Computed values

HfTiNi2Si8 (space group P2/m) / PET-OMat-S (machine-learned potential) / B0 128 GPa
Al5P4Sb (space group I-4), -4.5% biaxial strain in the (001) plane / MGGAC / calculated minimum direct energy gap 1.910 eV
RbRhTe2 (space group R-3m) / PBEsol (remark: doubtful) / average high-frequency dielectric constant 17.04 / lattice thermal conductivity at 300 K, averaged over x, y and z 2.519 W m⁻¹ K⁻¹ / κ_lat ⊥ c at 300 K 3.163 W m⁻¹ K⁻¹ / lattice contribution to the c-axis thermal conductivity at 300 K 1.229 W m⁻¹ K⁻¹ / isotopically pure lattice thermal conductivity κ_pure at 300 K, averaged over x, y and z 2.534 W m⁻¹ K⁻¹ / long-wavelength index of refraction (isotropic average) 4.127
Ga3AlP3Sb (space group R3m), fixed Ga3AlAs3Sb cell / PBEsol (remark: without LO-TO splitting) / highest phonon wavenumber at q = 0 (without LO–TO splitting) 361 cm^-1
In6P5As (space group Pmm2) / GFN1-xTB (tight binding) / G_Hill 22.20 GPa / VRH Young's modulus 59.79 GPa / polycrystalline Poisson's ratio ν (Hill average) 0.347 / empirical Vickers hardness estimate 3.352 GPa / longitudinal acoustic velocity (polycrystalline average) 4.468 km/s / vt (polycrystal) 2.164 km/s
BaSrCaFeO5 (space group Imm2), P = 8 GPa / PBEsol / lowest zone-center optical phonon frequency (negative if imaginary) 104.3 cm^-1
Mn2Co3Al (space group Cmmm), under biaxial strain of +0.75% in the (100) plane / HSE06 / near-Fermi-level density of states (DOS, window half-width ≈ 0.2 eV) 0.433 states/eV per atom / spin polarisation in the vicinity of the Fermi level -35.36 % / maximum atom-resolved spin moment 3.916 μ_B / E_strained − E_unstrained 1.208 meV/atom / mean in-plane stress (negative in compression) 1.249 GPa
Rh4Sb3AsSe4 (space group R3) / r2SCAN+SOC / me* 0.36 m0